tetragonal Fe-Co-Ga compound Fe4CoGa (#123) / r2SCAN meta-GGA / reflectance (λ = 450 nm): 51 % / reflectance (λ = 550 nm): 55 % / reflectance (λ = 633 nm): 55 % / reflectance (λ = 650 nm): 55 %
orthorhombic RbPu2Cl7 (rubidium plutonium chloride) (#65) / r2SCAN+U / net spin moment: 0.00 μB/atom
HfIrZnAl (F-43m) / r2SCAN meta-GGA / electron effective mass m*: 0.87 m0
BaHoCo4O7 (Cmc21) / r2SCAN+U shifted to the HSE06 gap (remark: 4f levels left out) / calculated absorption threshold measured from the band-gap energy: 0.04 eV / optical absorption edge at 10 μm⁻¹ (direct transitions only): 2.47 eV / direct-transition absorption coefficient α(589 nm): 0.00 per μm / ideal solar conversion efficiency of a 0.5 micron thick PV cell without phonon-assisted absorption: 17.7 %
orthorhombic Hf-Ti-In compound Hf2TiIn3 (#65) / r2SCAN meta-GGA / maximum spin moment within an atomic sphere: 0.98 μB
Au5Sb (C2/m) / r2SCAN meta-GGA / L*: 87 / CIE a*: -1 / yellowness (b*): 6 / CIELAB chroma C*: 6
cubic La-Rh-Bi compound La2Rh3Bi2 (#199) / r2SCAN meta-GGA / N(E_F): 0.43 per eV per atom
tetragonal CsK2CrO4 (cesium potassium chromium oxide) (#121) / r2SCAN+U / 5p orbital population per Cs atom (occupied states): 5.9 / cesium 5p band centre (filled states only, valence band top at zero): -9.42 eV / 3p orbital population per K atom (occupied states): 5.9 / potassium 3p band centre (filled states only, valence band top at zero): -14.20 eV / 3d orbital population per Cr atom (occupied states): 3.9 / chromium 3d band centre (filled states only, valence band top at zero): -4.92 eV